First-principles data

According to r2SCAN+rVV10, the etch step (*Ge)2(*GeF)GeF + Br2(g) → (*Ge)2GeBrF + *GeBrF (Br2 breaking the Ge-Ge dimer bond) on (2×1)-reconstructed Ge(100) surface with each dimer atom capped by a single F (1.28 nm² cell) (remark: a state is metallic, and so sensitive to the k-mesh; its electronic state is in doubt) has a Ge-Br bond length at the saddle point, shorter of two new bonds of 2.45 Å, a Ge···Br distance in the TS, longer of the two bonds that form of 3.36 Å, a TS bond distance of the Br–Br bond cleaved in the reaction of 2.59 Å and a TS bond distance of the Ge–Ge bond cleaved in the reaction of 2.86 Å.